{"compound": "PbCdLi2", "space_group": "Fm-3m, No. 225", "system": "r²SCAN geometry", "method": "HSE06 + Boltzmann transport with a constant relaxation time", "remark": "the same calculation in r2SCAN missed its lab check on Hall coefficients for a constant mean free path; the mean Hall coefficient's sign depends on the scattering that is assumed", "ordinary weak-field Hall coefficient at 295 K (negative if electron-like) [×10⁻¹⁰ m³/C]": -0.287}
{"compound": "gaseous ReMe3", "system": "name: trimethylrhenium", "method": "CCSD(T)//ωB97X-D3(BJ)", "remark": "not checked against measurements", "adiabatic ionization energy [eV]": 6.55, "vertical electron affinity [eV]": 0.41, "adiabatic electron affinity [eV]": 0.72, "anion vertical detachment energy [eV]": 1.17}
{"compound": "gaseous Si(SiH3)F", "system": "name: fluoro(silyl)silicon", "method": "CCSD(T)//ωB97X-D3(BJ)", "remark": "not checked against measurements", "vertical electron affinity [eV]": 1.11, "adiabatic electron affinity [eV]": 1.28, "anion vertical detachment energy [eV]": 1.44}
{"compound": "amorphous phase of InGaZnO4 (3 K/ps quench)", "system": "O atom (bonded to 1 In, 1 Ga and 1 Zn; 3.33 Å from the defect) at an O vacancy holding one H (charge -1; as H on metal; the missing O was bonded to 2 In and 1 Zn; nearest metals Zn at 1.4 Å, Ga at 1.5 Å, In at 2.4 Å, Zn at 2.9 Å and Zn at 3.5 Å)", "method": "LAK on r2SCAN geometries", "remark": "such values missed their lab check; a learned potential made the glass; metals trap two of the electrons, and in HSE06 such forms are almost never as stable as charge +1", "quadrupole coupling C_Q of ¹⁷O [MHz]": 4.76}
{"compound": "gaseous Fe(CO)3(CNMe)", "system": "name: tricarbonyl(methyl isocyanide)iron", "method": "ωB97M-V//ωB97X-D3(BJ)", "remark": "a ground state's spin is unsure", "Fe 3d share of the orbital emptied by vertical ionization [%]": 59, "C 2p share of the orbital emptied by vertical ionization [%]": 21, "O 2p share of the orbital emptied by vertical ionization [%]": 15, "root-mean-square radius of the orbital emptied by vertical ionization [Å]": 1.6}
{"compound": "Rh2Si", "space_group": "Pnma, No. 62", "system": "(101) facet, outer planes as cut: Rh/Rh/Rh/Si at depths of 0.0/0.2/0.4/0.7 Å, number 2 by rising energy of 2 such terminations, which differ deeper down, axes: 5.5 × 3.9 × 7.4 Å", "method": "r2SCAN+rVV10//rev-vdW-DF2", "remark": "not checked against measurements", "work function [eV]": 4.8}
{"compound": "cleavage of the Ge–Si bond by aqueous HF2⁻ in the Ge(SiH3)2F-SiH3 cluster model of SiGe", "system": "with 3 extra water molecules treated explicitly, 1 mol L⁻¹ etchant, direct pathway involving no adduct", "method": "PBE0-D3(BJ)/SMD//B3LYP-D4", "remark": "this method missed its lab check", "Gibbs energy of the reactant complex relative to the separated reactants (25 °C) [kJ/mol]": 21.1, "Gibbs energy of the transition state relative to the separated reactants (Ge-F forms, Si-F forms, Ge-Si breaks and H transfer, 25 °C) [kJ/mol]": 154.3, "Gibbs energy of the product complex relative to the separated reactants (25 °C) [kJ/mol]": 13.2}
{"compound": "single Ru atom on freestanding pristine monolayer 1H-WS2", "method": "rev-vdW-DF2 on r2SCAN+rVV10 geometries", "remark": "not checked against measurements; assumes that the spin changes freely", "barrier to pass through the sheet from where it lands [eV]": 3.89}
{"compound": "monoclinic HfO2", "space_group": "P2_1/c, No. 14", "system": "Cr_{Hf} defect, charge +2, spin 1, about C1 symmetry, nucleus: Hf with 7 O at 2.03 to 2.24 Å, 3.08 Å from the atom with the most spin", "method": "DD-PBE0 on HSE06 geometries", "remark": "a lower, rearranged state exists", "net spin on the atom (in its Voronoi cell) [electrons]": 0.006}
{"compound": "Si-Si oxidation in SiH2(OH)-Si(SiH3)2GeH3 (SiGe model cluster) by H2O2(aq)", "system": "1 M etchant, +3 explicit H2O, multi-step oxidation", "method": "ωB97M-V/SMD//B3LYP-D4", "remark": "this method missed its lab check; the change with temperature is unreliable", "Gibbs energy barrier at 80 °C (largest rise from the reactants or any minimum reached first) [kJ/mol]": 96.8, "log10 of the Eyring rate per bond in s⁻¹ (80 °C, 1 mol/L of etchant)": -1.4}
{"compound": "amorphous Al2O3 surface with an OH density of 7.2 nm⁻²", "system": "reaction O-H* + SiMe2(tBu)(NMe2) → O-SiMe2(tBu)* + HNMe2 (SiMe2(tBu)(NMe2) = (tert-butyl)(dimethylamino)dimethylsilane), 1.11 nm² slab cell, gas phase at 10 Pa", "method": "transition-state theory on HSE06-D3(BJ)//r2SCAN+rVV10", "remark": "r2SCAN+rVV10 missed its lab check on sticking probabilities; one patch of a glass that a learned potential made; the saddle may be that of another motion; the slab has a lower form", "Arrhenius activation energy of the reaction from the adsorbed state (250 °C) [eV]": 1.40, "log10 of the rate constant of the reaction from the adsorbed state in s⁻¹ (250 °C)": -2.5, "log10 of the reverse rate constant in s⁻¹ (250 °C)": -6.7, "log10 of the reaction probability per collision (250 °C)": -11.3}
{"compound": "the gas-phase reaction Ru(C2H5)Cp(CO)2 + Si(OH)4 → Ru(OSi(OH)3)(C2H5)(CO)2 + CpH", "system": "second reactant: a molecular model of a silanol, in a model with no Si-H; surface modeled: silica", "method": "ωB97X-D3(BJ)", "remark": "another of the model's groups binds in the highest saddle, which may lie too low", "activation entropy at 298 K and 1 bar (from separated reactants, singlet path) [J/(mol K)]": -205.5, "zero-point contribution to the activation enthalpy (from separated reactants, singlet path) [kJ/mol]": -7.2}
{"compound": "amorphous SiO2 with 4.1 OH per nm²", "system": "reaction [C2H3O2]* + HfCp2Cl2 → Cl* + [C2H3O2]Hf(C5H5)2Cl (HfCp2Cl2 = dichlorobis(cyclopentadienyl)hafnium) at a full inhibitor layer of acetic acid (bound by AcOH + OH* → C2H3O2* + H2O; 3.4 per nm²), less one molecule per cell,, 1.45 nm² cell", "method": "HSE06-D3(BJ)//r2SCAN+rVV10", "remark": "not checked against measurements; one patch of a glass that a learned potential made; the slab has a lower form", "transition-state energy (relative to the separated reactants) [eV]": 1.46, "activation barrier (from the adsorbed state) [eV]": 2.55, "reaction energy (from the separated reactants to the adsorbed products) [eV]": -0.28, "reaction energy (from the separated reactants to the separated products) [eV]": 0.50}
{"compound": "one Re atom on free-standing graphene with a four-atom hole (one C and its three neighbours) whose 6 rim atoms each carry one H", "method": "r2SCAN+rVV10", "remark": "this method missed its lab check; a lower state that displaces an atom of the sheet isn't counted", "energy relative to bulk Re (at its deepest site) [eV]": 6.07, "energy relative to an adatom on the pristine sheet (at its deepest site) [eV]": -1.72}
{"compound": "Co substituting for Si at the (110) twin boundary in MnP-type NiSi", "system": "one solute atom per 0.68 nm²", "method": "r2SCAN", "remark": "not checked against measurements; the fracture surfaces are metastable", "Rice-Wang change in the work of separation per solute atom (negative if embrittling) (solute at its most stable site on either fracture surface) [eV]": 0.27, "change in the work of separation per area (solute at its most stable site on either fracture surface) [J/m²]": 0.06, "free-surface segregation energy from a substitutional site in bulk NiSi (negative if bound) (solute at its most stable site on either fracture surface) [eV]": -0.56}
{"compound": "the gas-phase dissociative ionization e⁻ + CH2BrI → CHBrI + H⁺ + 2 e⁻", "method": "ωB97M-V//ωB97X-D3(BJ)", "thermochemical threshold energy at 0 K [eV]": 17.57}
{"compound": "Si(100)-(2×1):H with one H per dimer atom", "system": "BCl3 adsorbed, 1.18 nm² periodic slab model", "method": "transition-state theory on optB88-vdW//r2SCAN+rVV10", "remark": "not checked against measurements", "log10 of the rate constant of molecular desorption in s⁻¹ (150 °C)": 12.3, "log10 of the rate constant of molecular desorption in s⁻¹ (250 °C)": 12.9}
{"compound": "the reaction MoCp(CO)2(NO)* → Mo(CO)2(NO)* + (Cp)* on Mo(110) precovered with 11.4 H per nm²", "system": "1.75 nm² cell", "method": "RPBE//rev-vdW-DF2", "remark": "DFT didn't follow the whole path", "energy of the transition state relative to the gas-phase reactant [eV]": 1.88}
{"compound": "polar orthorhombic (Pca21) Hf0.5Zr0.5O2 with Y on 12.5% of the cation sites and Ta on 12.5% of the cation sites", "system": "stress-free, one quasi-random Hf12Zr12Y4Ta4O64 cell, uniform polarization reversal with oxygen crossing the cation planes, through Pbcm", "method": "HSE06 on r2SCAN+rVV10 geometries", "remark": "not checked against measurements", "switching barrier [meV per formula unit]": 165.6}
{"compound": "a 5-layer stack of WS2 in AbA CaC AcA CaC AbA stacking", "system": "sites lettered from the bottom, anions in capitals", "method": "rev-vdW-DF2", "remark": "not checked against measurements", "lattice constant (fixed at the lone layer's) [Å]": 3.170, "interlayer binding energy (per interface) [meV/Å²]": 22.70, "electrostatic potential step (vacuum above minus below) [mV]": 0.0, "out-of-plane 2D polarization (positive upward) [pC/m]": 0.000}
{"compound": "wurtzite GaN with Sc on 16.7% of the cation sites", "system": "(0001) film at -2% biaxial strain, one quasi-random Ga40Sc8N48 cell", "method": "r2SCAN+rVV10", "remark": "not checked against measurements", "longitudinal sound speed along c at open circuit [km/s]": 7.94}
{"compound": "reaction Mo((CH3)3CN)2(NH2)* → Mo((CH3)3CNH)((CH3)3CN)(NH)* on Mo/N-terminated β-Mo2N(001)", "method": "r2SCAN+rVV10//rev-vdW-DF2", "remark": "the same calculation in rev-vdW-DF2 missed its lab check; the program warned about an electronic state", "activation barrier from the adsorbed reactant [eV]": 1.44}
{"compound": "amorphous form of W39Si23N38", "system": "without spin polarization, covalent radii sum plus 0.45 Å tolerance for neighbours", "method": "r2SCAN", "remark": "a learned potential made the glass", "mean N-Si distance [Å]": 1.76, "mean Si-Si distance [Å]": 2.52, "mean N-W distance [Å]": 2.13, "mean Si-W distance [Å]": 2.72, "mean W-W distance [Å]": 3.00}
{"compound": "amorphous InGaO_x (In/Ga = 1/1)", "system": "O atom (bonded to 3 In; 2.71 Å from the defect) at an O vacancy holding two H (charge 0; as two H on metals; the missing O was bonded to 2 In and 1 Ga; nearest metals Ga at 1.9 Å, In at 2.1 Å, In at 2.2 Å, Ga at 3.6 Å and In at 3.7 Å)", "method": "LAK on r2SCAN geometries", "remark": "such values missed their lab check; a learned potential made the glass", "quadrupole coupling C_Q of ¹⁷O [MHz]": 4.18}